{"formula": "CsLi2Sb", "sg": "Pmmn, orthorhombic", "xc": "LDA", "remark": "doubtful", "hole effective mass mh* harmonically averaged over directions [mₑ]": 0.338}
{"formula": "ScAgSeTe", "sg": "R-3m", "xc": "r²SCAN", "volume per atom [Å³/atom]": 25}
{"formula": "ordered Cd0.25Hg0.25Zn0.5Te0.25Se0.75", "sg": "Cm, monoclinic", "xc": "PBEsol", "remark": "doubtful: the gap is so narrow that the bands may be inverted", "CBM effective mass [mₑ]": 0.04}
{"formula": "Cd2MgSe2Te", "sg": "Immm, orthorhombic", "xc": "PBEsol", "formation enthalpy [eV atom⁻¹]": -0.6}
{"formula": "SrAlLaIn", "sg": "P4mm, tetragonal", "xc": "HSE06", "volume per atom [Å³/atom]": 31}
{"formula": "Al6PAs4Sb", "sg": "P3m1", "xc": "GFN1-xTB (tight binding)", "remark": "without LO-TO splitting", "maximum zone-center phonon frequency (no LO-TO splitting) [cm⁻¹]": 412}
{"formula": "scheelite-type calcium molybdenum oxide", "sg": "I4_1/a, tetragonal", "case": "+2% [001] uniaxial strain", "xc": "r²SCAN", "frequency of the lowest Γ-point optical mode (negative values denote imaginary frequencies) [cm⁻¹]": 107.9, "mean high-frequency relative permittivity": 3.709, "isotropically averaged refractive index n(λ → ∞)": 1.926, "birefringence Δn (ne − no)": 0.004, "measured": "unstrained CaMoO4 (powellite, I41/a): size of the birefringence = 0.011 (at 589 nm); unstrained CaMoO4 (powellite, tetragonal, I41/a): refractive index = 1.974 (at 589 nm)"}
{"formula": "TiPtAu", "sg": "P4/nmm, tetragonal", "xc": "PBEsol+DMFT", "largest long-lived d-shell local moment in the paramagnetic state [μ_B]": 0.108, "largest instantaneous d-electron local moment [μ_B]": 1.570, "quasiparticle mass enhancement 1/Z": 1.115}